{"formula": "polar orthorhombic HfO2", "sg": "Pca21", "case": "C(O)–C(O) complex, lowest formation energy configuration for each q", "xc": "r2SCAN meta-GGA", "remark": "not checked against measurements", "relaxation volume (charge +2, Fermi level at the valence band top) [Å³]": 8.5, "relaxation volume (charge +2, Fermi level at the conduction band bottom) [Å³]": 12.0, "slope of the formation energy with tensile biaxial strain in the (001) plane (charge +2, Fermi level at the valence band top) [meV/%]": -322, "slope of the formation energy with tensile strain under uniaxial stress along [100] (charge +2, Fermi level at the valence band top) [meV/%]": -131}